First-principles data

Formula, Space group, Functional, Magnetic anisotropy energy [meV per magnetic atom]
Rb2MnBr6, Fm-3m, r²SCAN+SOC, 0.035
CuTcCl6, "C2/m, monoclinic", r²SCAN+SOC, 0.25
ScMn3C, "Pm-3m, cubic", r²SCAN+SOC, -0.097
MnFe6B2, "Immm, orthorhombic", r²SCAN+SOC, 0.039
Fe2Pt3Cu2, Cmmm, r²SCAN+SOC, 1.7
SrSnVF6, "P-31c, trigonal", r²SCAN+SOC, 0.0081
KLiCrCl6, "C2, monoclinic", r²SCAN+SOC, 0.017
NbV2Rh3, "P4/mmm, tetragonal", r²SCAN+SOC, 0.036